Q: What does ωB97X-D3(BJ) give for the association complex formed by IrCl₃ and AlH(CH₃)₂ in the gas phase before they exchange ligands to yield IrHCl₂ and Al(CH₃)₂Cl (2S+1 = 3)?
A: The entropy change from the isolated reactants at 298 K and 1 bar is -184.8 J/(mol K), the d(Ir–Al) of the additional bond between the reactants is 2.72 Å, the Ir-Al Mayer bond order (extra bond between the reactants) is 0.24, the d(Ir–C) of the additional bond between the reactants is 2.11 Å, the Ir-C Mayer bond order (extra bond between the reactants) is 0.70 and the sum of Hirshfeld charges on the atoms of the first reactant is -0.10 e.

Q: What does ωB97X-D3(BJ) give for the product complex of the gas-phase ligand exchange Cu(acac)2 + Si2H6 → CuH(acac) + CH3C(O)CHC(CH3)OSiH2SiH3 (doublet; acac: acetylacetonate)?
A: The entropy change from the isolated reactants at 298 K and 1 bar is -170.0 J/(mol K), the d(Cu–Si) of the additional bond between the reactants is 3.06 Å, the Cu-Si Mayer bond order (extra bond between the reactants) is 0.15, the d(Cu–H) of the additional bond between the reactants is 1.91 Å, the Cu-H Mayer bond order (extra bond between the reactants) is 0.18 and the sum of Hirshfeld charges on the atoms of the first reactant is 0.14 e.

Q: What does ωB97X-D3(BJ) give for the product complex of the gas-phase ligand exchange Sn(N(CH3)2)4 + Zn(C2H5)2 → Sn(N(CH3)2)3(C2H5) + Zn(N(CH3)2)(C2H5) (singlet)?
A: The entropy change from the isolated reactants at 298 K and 1 bar is -208.2 J/(mol K), the d(N–Zn) of the additional bond between the reactants is 2.07 Å, the N-Zn Mayer bond order (extra bond between the reactants) is 0.41 and the sum of Hirshfeld charges on the atoms of the first reactant is -0.11 e.

Task: estimate the ωB97X-D3(BJ) result for the association complex formed by PtF₆ and TiCl₄ in the gas phase before they exchange ligands to yield PtClF₅ and TiCl₃F (2S+1 = 3).
Answer: entropy change from the isolated reactants at 298 K and 1 bar -141.4 J/(mol K), d(F–Ti) of the additional bond between the reactants 2.18 Å, F-Ti Mayer bond order (extra bond between the reactants) 0.32, sum of Hirshfeld charges on the atoms of the first reactant -0.23 e and excess of spin-up over spin-down electrons on the first reactant's atoms 1.00

Task: estimate the ωB97X-D3(BJ) result for the reactant complex of the gas-phase abstraction Rh(EtCp)(CO)2 + CH3 → Rh(cyclo[C(CH2CH2)CHCHCHCH])(CO)2 + CH4 (doublet state).
Answer: entropy change from the isolated reactants at 298 K and 1 bar -93.9 J/(mol K), sum of Hirshfeld charges on the atoms of the first reactant 0.01 e and excess of spin-up over spin-down electrons on the first reactant's atoms 0.02

Q: What does ωB97X-D3(BJ) give for the reactant complex of the gas-phase ligand exchange NiH(tmeda)Cl + AlH3 → NiH2(tmeda) + AlH2Cl (triplet; tmeda: tetramethylethylenediamine) (remark: a ground state's spin is unsure)?
A: The entropy change from the isolated reactants at 298 K and 1 bar is -160.5 J/(mol K).

Q: What does ωB97X-D3(BJ) give for the reactant complex of the gas-phase oxidative addition Rh(acac)(CO) + HBr → RhH(acac)Br(CO) (singlet; acac: acetylacetonate)?
A: The entropy change from the isolated reactants at 298 K and 1 bar is -141.3 J/(mol K) and the sum of Hirshfeld charges on the atoms of the first reactant is -0.19 e.

Task: estimate the ωB97X-D3(BJ) result for the reactant-complex minimum on the gas-phase potential energy surface for the protolysis SnCl₄ + (CH₃)₃CNH₂ → Sn((CH₃)₃CNH)Cl₃ + HCl (spin singlet).
Answer: entropy change from the isolated reactants at 298 K and 1 bar -163.2 J/(mol K) and sum of Hirshfeld charges on the atoms of the first reactant -0.25 e

Task: estimate the ωB97X-D3(BJ) result for the product complex of the gas-phase ligand exchange Nb((CH3)3CN)(N(CH3)2)3 + Al(CH3)2Cl → Nb((CH3)3CN)(N(CH3)2)2Cl + Al(N(CH3)2)(CH3)2 (spin singlet).
Answer: entropy change from the isolated reactants at 298 K and 1 bar -236.0 J/(mol K), d(N–Al) of the additional bond between the reactants 1.94 Å, N-Al Mayer bond order (extra bond between the reactants) 0.56 and sum of Hirshfeld charges on the atoms of the first reactant 0.32 e

Q: What does ωB97X-D3(BJ) give for an intermediate of the gas-phase ligand exchange RhCl3 + GeH4 → RhHCl2 + GeH3Cl (singlet, whose only reacting bonds are the old Rh-Cl and the new Rh-H) (remark: a ground state's spin is unsure)?
A: The entropy change from the isolated reactants at 298 K and 1 bar is -137.1 J/(mol K).

Task: estimate the ωB97X-D3(BJ) result for the product complex of the gas-phase protolysis Ir(Me-amd)(CO)2 + CH3OH → Ir(CH3O)(CO)2 + HMe-amd (singlet; HMe-amd: N,N'-dimethylacetamidine, Me-amd: N,N'-dimethylacetamidinate).
Answer: entropy change from the isolated reactants at 298 K and 1 bar -178.9 J/(mol K) and sum of Hirshfeld charges on the atoms of the first reactant 0.14 e

Task: estimate the ωB97X-D3(BJ) result for the pre-reaction complex of the gas-phase oxidative addition RuH₂(PF₃)₃ + NH₃ → RuH₃(NH₂)(PF₃)₃ (spin singlet).
Answer: entropy change from the isolated reactants at 298 K and 1 bar -157.3 J/(mol K) and sum of Hirshfeld charges on the atoms of the first reactant -0.24 e

Task: estimate the ωB97X-D3(BJ) result for the product complex for the gas-phase silylation reaction SnCl₂ + Si₂Cl₆ → Sn(SiCl₃)Cl + SiCl₄ (spin singlet).
Answer: entropy change from the isolated reactants at 298 K and 1 bar -157.6 J/(mol K), d(Sn–Cl) of the additional bond between the reactants 3.15 Å, Sn-Cl Mayer bond order (extra bond between the reactants) 0.15 and sum of Hirshfeld charges on the atoms of the first reactant -0.02 e

Q: What does ωB97X-D3(BJ) give for the reactant complex of the gas-phase protolysis Nb((CH3)3CN)(N(CH3)2)3 + CH3CH(CH3)OH → Nb(CH3CH(CH3)O)((CH3)3CN)(N(CH3)2)2 + HN(CH3)2 (spin singlet)?
A: The entropy change from the isolated reactants at 298 K and 1 bar is -178.2 J/(mol K) and the sum of Hirshfeld charges on the atoms of the first reactant is 0.06 e.

Q: What does ωB97X-D3(BJ) give for the reactant-complex minimum on the gas-phase potential energy surface for the protolysis TiF₄ + CH₃C(O)OH → Ti(CH₃C(O)O)F₃ + HF (spin singlet)?
A: The entropy change from the isolated reactants at 298 K and 1 bar is -152.0 J/(mol K) and the sum of Hirshfeld charges on the atoms of the first reactant is -0.19 e.

Task: estimate the ωB97X-D3(BJ) result for the product complex of the gas-phase protolysis W((CH3)3CN)2(N(CH3)2)2 + HCOOH → W((CH3)3CN)2(N(CH3)2)(HCOO) + HN(CH3)2 (spin singlet).
Answer: entropy change from the isolated reactants at 298 K and 1 bar -198.5 J/(mol K) and sum of Hirshfeld charges on the atoms of the first reactant 0.17 e

Task: estimate the ωB97X-D3(BJ) result for the reactant complex of the gas-phase abstraction Cu(Me-amd) + OH → Cu(CH3NC(CH3)NCH2) + H2O (doublet; Me-amd: N,N'-dimethylacetamidinate).
Answer: entropy change from the isolated reactants at 298 K and 1 bar -131.3 J/(mol K), d(Cu–O) of the additional bond between the reactants 1.78 Å, Cu-O Mayer bond order (extra bond between the reactants) 1.07, sum of Hirshfeld charges on the atoms of the first reactant 0.36 e and excess of spin-up over spin-down electrons on the first reactant's atoms 0.83

Q: What does ωB97X-D3(BJ) give for the reactant complex of the gas-phase protolysis Rh(OH)Cl2 + H2O → Rh(OH)2Cl + HCl (singlet) (remark: a ground state's spin is unsure)?
A: The entropy change from the isolated reactants at 298 K and 1 bar is -147.5 J/(mol K).

Q: What does ωB97X-D3(BJ) give for the reactant complex of the gas-phase protolysis Ti(CH3)Cl3 + N2H4 → Ti(NH2NH)(CH3)Cl2 + HCl (singlet)?
A: The entropy change from the isolated reactants at 298 K and 1 bar is -159.5 J/(mol K) and the sum of Hirshfeld charges on the atoms of the first reactant is -0.23 e.

Q: What does ωB97X-D3(BJ) give for the gas-phase adduct of Zr(OH)F₃ with H₂O preceding protonolysis to Zr(OH)₂F₂ and HF (spin singlet)?
A: The entropy change from the isolated reactants at 298 K and 1 bar is -131.2 J/(mol K) and the sum of Hirshfeld charges on the atoms of the first reactant is -0.22 e.

Q: What does ωB97X-D3(BJ) give for the reactant complex of the gas-phase abstraction Nb(CH3O)5 + NH2 → Nb(CH3O)4(HCHO) + NH3 (doublet)?
A: The entropy change from the isolated reactants at 298 K and 1 bar is -146.6 J/(mol K), the d(Nb–N) of the additional bond between the reactants is 2.29 Å, the Nb-N Mayer bond order (extra bond between the reactants) is 0.41, the d(O–N) of the additional bond between the reactants is 2.34 Å, the O-N Mayer bond order (extra bond between the reactants) is 0.19 and the sum of Hirshfeld charges on the atoms of the first reactant is -0.08 e.

Task: estimate the ωB97X-D3(BJ) result for the association complex formed by SiH₃Br and AlH₃ in the gas phase before they exchange ligands to yield SiH₄ and AlH₂Br (spin singlet).
Answer: entropy change from the isolated reactants at 298 K and 1 bar -115.9 J/(mol K) and sum of Hirshfeld charges on the atoms of the first reactant 0.23 e

Task: estimate the ωB97X-D3(BJ) result for the gas-phase adduct of Al(C₂H₅)₃ with CH₃SH preceding protonolysis to Al(C₂H₅)₂(CH₃S) and C₂H₆ (spin singlet).
Answer: entropy change from the isolated reactants at 298 K and 1 bar -165.9 J/(mol K) and sum of Hirshfeld charges on the atoms of the first reactant -0.29 e

Task: estimate the ωB97X-D3(BJ) result for the reactant complex of the gas-phase abstraction Cu(iPr-amd) + Cl → Cu(CH3CH(CH3)NC(CH2)NCH(CH3)CH3) + HCl (doublet; iPr-amd: N,N'-diisopropylacetamidinate).
Answer: entropy change from the isolated reactants at 298 K and 1 bar -112.1 J/(mol K), d(Cu–Cl) of the additional bond between the reactants 2.12 Å, Cu-Cl Mayer bond order (extra bond between the reactants) 0.98, sum of Hirshfeld charges on the atoms of the first reactant 0.43 e and excess of spin-up over spin-down electrons on the first reactant's atoms 0.93

Q: What does ωB97X-D3(BJ) give for the reactant-complex minimum on the gas-phase potential energy surface for the protolysis ZrF₄ + (CH₃)₃CNH₂ → Zr((CH₃)₃CNH)F₃ + HF (spin singlet)?
A: The entropy change from the isolated reactants at 298 K and 1 bar is -155.4 J/(mol K) and the sum of Hirshfeld charges on the atoms of the first reactant is -0.27 e.

Q: What does ωB97X-D3(BJ) give for the reactant complex of the gas-phase abstraction Cu(dmap)2 + OH → Cu(CH3N(CH3)CHCH(CH3)O)(dmap) + H2O (singlet; dmap: 1-dimethylamino-2-propoxide)?
A: The entropy change from the isolated reactants at 298 K and 1 bar is -164.4 J/(mol K), the d(Cu–O) of the additional bond between the reactants is 1.80 Å, the Cu-O Mayer bond order (extra bond between the reactants) is 1.04 and the sum of Hirshfeld charges on the atoms of the first reactant is 0.28 e.

Q: What does ωB97X-D3(BJ) give for the product complex of the gas-phase ligand exchange RhCl3 + In(CH3)3 → Rh(CH3)Cl2 + In(CH3)2Cl (singlet) (remark: a ground state's spin is unsure)?
A: The entropy change from the isolated reactants at 298 K and 1 bar is -201.1 J/(mol K).

Q: What does ωB97X-D3(BJ) give for an intermediate species in the vapor-phase oxidative addition RuCl₂(CO)₂ + N₂H₄ → Ru(NH₂)₂Cl₂(CO)₂ (singlet state, after bond formation but before bond cleavage)?
A: The entropy change from the isolated reactants at 298 K and 1 bar is -187.9 J/(mol K) and the sum of Hirshfeld charges on the atoms of the first reactant is -0.42 e.

Task: estimate the ωB97X-D3(BJ) result for an intermediate complex in the ligand exchange WO₂Cl₂ + BBr₃ → WO₂BrCl + BBr₂Cl in the gas phase (singlet state, after bond formation but before bond cleavage).
Answer: entropy change from the isolated reactants at 298 K and 1 bar -165.5 J/(mol K) and sum of Hirshfeld charges on the atoms of the first reactant 0.04 e

Task: estimate the ωB97X-D3(BJ) result for the product complex of the gas-phase protolysis Sc(N(CH3)2)3 + HI → Sc(N(CH3)2)2I + HN(CH3)2 (singlet).
Answer: entropy change from the isolated reactants at 298 K and 1 bar -140.8 J/(mol K) and sum of Hirshfeld charges on the atoms of the first reactant 0.17 e

Task: estimate the ωB97X-D3(BJ) result for the gas-phase adduct of Sn(OH)Cl₃ with H₂O preceding protonolysis to Sn(OH)₂Cl₂ and HCl (spin singlet).
Answer: entropy change from the isolated reactants at 298 K and 1 bar -148.3 J/(mol K) and sum of Hirshfeld charges on the atoms of the first reactant -0.18 e

Q: What does ωB97X-D3(BJ) give for the product complex of the gas-phase silylation Mo(CH2CHCH2)Cp(CO)2 + SiH2Cl2 → Mo(SiHCl2)Cp(CO)2 + CH3CHCH2 (spin singlet)?
A: The entropy change from the isolated reactants at 298 K and 1 bar is -179.5 J/(mol K), the d(C–Si) of the additional bond between the reactants is 2.58 Å, the C-Si Mayer bond order (extra bond between the reactants) is 0.14 and the sum of Hirshfeld charges on the atoms of the first reactant is 0.14 e.